DFT results

Calculations on the (110) facet of tetragonal AlGaSb2 in No. 122 (film 13.0 angstroms in thickness) with DFT (r2SCAN) yield an ionization energy of 4.89 eV.
Calculations on a neutral Cs-on-K antisite (site 1 of 2) in CsK2YI6 in R3 (30-atom cell) with hybrid DFT (HSE06) yield a mean outward shift of the defect site's first shell of neighbours of 0.181 Å and a largest shift of a host atom of 0.560 Å.
With DFT (LDA), we obtain for a neutral indium vacancy defect (site 4 of 4) in tetragonal SnIn9Mg2 in No. 123 (24 atoms per supercell, pure elements as reference) (remark: doubtful: it includes the strain energy of another functional's geometry) a formation energy of 0.60 eV.
With SG4, we obtain for Cu substituting for Au in A15 Ta3Au in Pm-3n (1 in 8) a density of states within about 0.4 eV of the Fermi level of 1.073 states/eV per atom.
Calculations on the (11-20) facet of trigonal ZnCd2SSe2 in No. 156 (film 6.2 angstroms in thickness) with hybrid DFT (HSE06) yield an electron affinity of 3.71 eV.
Calculations on the (11-20) surface of Sc4Pd2NiZn in R-3m (9.2 Å film) with optPBE-vdW yield a density of states within about 0.2 eV of the Fermi level of 0.925 states/eV per atom.
Calculations on orthorhombic V2MgO5 in No. 63 with PBEsol+DMFT yield a largest lasting moment of a d shell in the paramagnet of 1.018 μB and a largest instantaneous moment of a d shell of 1.593 μB.
With r2SCAN+rVV10, we obtain for wurtz-kesterite SnCoLi2S4 a calculated widest gap near the Fermi level of 1.555 eV and a calculated gap between filled and empty levels of 1.555 eV. As measured, it has a band gap of 2.42 eV (monoclinic).
Calculations on monoclinic W4ZrHfO16 in No. 12 with r2SCAN+D3(BJ) (remark: doubtful) yield a hole mass (harmonic mean over directions) of 3.703 m_e.
Calculations on an atomically thin sheet of triclinic Re2SSe3 in No. 2 (3L) with DFT (LDA) yield an electron affinity of 4.26 eV.
Calculations on a germanium substitutional on ruthenium in hexagonal Ru2B3 in No. 194 (1/16 substitution) with hybrid DFT (HSE06) yield a density of states within about 0.4 eV of the Fermi level of 0.166 states/eV per atom.
Calculations on the (100) facet of tetragonal SnAg2BeSe4 in No. 82 (film 5.9 angstroms in thickness) with DFT (r2SCAN) yield an ionization energy of 5.50 eV.
Calculations on the (100) facet of monoclinic SnRhY2 in No. 11 (film 11.6 angstroms in thickness) with DFT (LDA) (remark: doubtful: it includes the strain energy of another functional's geometry) yield a surface energy of 1.13 J/m².
Calculations on a lead substitutional on copper in orthorhombic CuScBaSe3 in No. 63 (x_Pb = 25%) with DFT (LDA) yield a calculated widest gap near the Fermi level of 0.599 eV and a calculated gap between filled and empty levels of 0.000 eV.
With DFT (r2SCAN), we obtain for neutral zinc on the palladium site (site 2 of 7) in orthorhombic ZnPd14As in No. 38 (32 atoms per supercell, pure elements as reference) a formation energy of -1.39 eV.
With DFT (r2SCAN), we obtain for orthorhombic Cu11LiPt4 in No. 40 (two solute atoms far from each other) a shortest distance between the two Li atoms of 4.504 Å.